Calculated properties

## Sc2VPO8 (I-4m2), 1 + 1 superlattice
CHGNet 0.3.0 (machine-learned potential) results
Hill-averaged shear modulus GH: 46.84 GPa
E_Hill: 127.9 GPa
largest normal-mode wavenumber at the simulation cell's Brillouin-zone center: 972.2 1/cm
VRH Poisson's ratio: 0.365
vL (polycrystal): 7.818 km s⁻¹
shear sound speed (polycrystalline): 3.599 km s⁻¹